First-principles data

## bare Ru(0001), reaction C8H20NSi* + H2O → SiMe2(nBu)(NMe2) + OH* at a full inhibitor layer of butyl(dimethylamino)dimethylsilane (bound by SiMe2(nBu)(NMe2) → SiC8H20N* + ½ H2; 1.9 per nm²), 1.57 nm² cell, gas at 10 Pa
transition-state theory on rev-vdW-DF2//r2SCAN+rVV10 results
remark: r2SCAN+rVV10 missed its lab check on layers' densities and losses; the loss may only thin the layer
log10 of the net turnover frequency in s⁻¹ at 150 °C, neglecting competing reactions: -5.3
log10 of the net turnover frequency in s⁻¹ at 250 °C, neglecting competing reactions: -4.0
log10 of the net turnover frequency in s⁻¹ at 350 °C, neglecting competing reactions: -3.1
log10 of the net turnover frequency in s⁻¹ at 450 °C, neglecting competing reactions: -2.4

## amorphous HfO₂ bearing 6.7 fluorine atoms per square nanometer, reaction Ru(tmm)(CO)3 → Ru(tmm)(CO)2* + CO (Ru(tmm)(CO)3 = tricarbonyl(trimethylenemethane)ruthenium) at a full inhibitor layer of aniline (bound by aniline → aniline*; 3.3 per nm²), 10 Pa gas pressure, 1.19 nm² cell
transition-state theory on rev-vdW-DF2//r2SCAN+rVV10 results
remark: not checked against measurements; from a constrained structure, not a true saddle; one patch of a glass that a learned potential made; the slab has a lower form; with estimated vibrations
log10 of the net turnover frequency in s⁻¹ at 150 °C, neglecting competing reactions: -27.2
log10 of the net turnover frequency in s⁻¹ at 250 °C, neglecting competing reactions: -22.2
log10 of the net turnover frequency in s⁻¹ at 350 °C, neglecting competing reactions: -18.7

## bare (110) face of tungsten, reaction C11H26NSi* + H2O → C11H27NOSi + H* at a full inhibitor layer of (dimethylamino)dimethyl(octyl)silane (bound by SiMe2(nOct)(NMe2) → SiC11H26N* + CH3*; 1.3 per nm²), 10 Pa gas pressure, 1.48 nm² cell
transition-state theory on rev-vdW-DF2//r2SCAN+rVV10 results
remark: r2SCAN+rVV10 missed its lab check on layers' densities and losses; crowded by its periodic images; the adsorbed and transition states count from slightly different forms of the surface; the loss may only thin the layer; the reference surface relaxed to a lower form
log10 of the net turnover frequency in s⁻¹ at 150 °C, neglecting competing reactions: -11.6
log10 of the net turnover frequency in s⁻¹ at 250 °C, neglecting competing reactions: -9.2
log10 of the net turnover frequency in s⁻¹ at 350 °C, neglecting competing reactions: -7.5
log10 of the net turnover frequency in s⁻¹ at 450 °C, neglecting competing reactions: -6.3

## non-crystalline SiO₂ with 4.1 surface OH groups per square nanometer, reaction O-H* + GaCl3 → O-GaCl2* + HCl at a full inhibitor layer of (dimethylamino)trimethylsilane (bound by SiMe3(NMe2) + H* → SiC3H9* + C2H7N; 2.8 per nm²), less one molecule per cell,, 10 Pa gas pressure, 1.45 nm² cell
transition-state theory on HSE06-D3(BJ)//r2SCAN+rVV10 results
remark: not checked against measurements; one patch of a glass that a learned potential made; the slab has a lower form; with estimated vibrations
log10 of the net turnover frequency in s⁻¹ at 150 °C, neglecting competing reactions: 1.7
log10 of the net turnover frequency in s⁻¹ at 250 °C, neglecting competing reactions: 1.5
log10 of the net turnover frequency in s⁻¹ at 350 °C, neglecting competing reactions: 1.1

## bare TiN(100), reaction HfCl4 → HfCl3* + Cl* at a full inhibitor layer of aniline (bound by aniline → C6H6N* + ½ H2; 4.5 per nm²), less one molecule per cell,, 1.78 nm² cell, gas at 10 Pa
transition-state theory on rev-vdW-DF2//r2SCAN+rVV10 results
remark: not checked against measurements; from a constrained structure, not a true saddle; the top may be a constrained point on the way into the layer; with estimated vibrations
log10 of the net turnover frequency in s⁻¹ at 150 °C, neglecting competing reactions: -1.3
log10 of the net turnover frequency in s⁻¹ at 250 °C, neglecting competing reactions: -1.2
log10 of the net turnover frequency in s⁻¹ at 350 °C, neglecting competing reactions: -1.1

## bare (111) face of copper, reaction Si2Cl6 → Si2Cl5* + Cl* at a full inhibitor layer of aniline (bound by aniline → C6H6N* + ½ H2; 5.4 per nm²), less one molecule per cell,, 10 Pa gas pressure, 1.48 nm² cell
transition-state theory on r2SCAN+rVV10 results
remark: not checked against measurements; an unconfirmed saddle; the inhibitors move aside, over an unknown barrier; the product can fall back, so it assumes a further step that takes 1 s; with estimated vibrations
log10 of the net turnover frequency in s⁻¹ at 250 °C, neglecting competing reactions: -24.5
log10 of the net turnover frequency in s⁻¹ at 400 °C, neglecting competing reactions: -21.8
log10 of the net turnover frequency in s⁻¹ at 550 °C, neglecting competing reactions: -20.1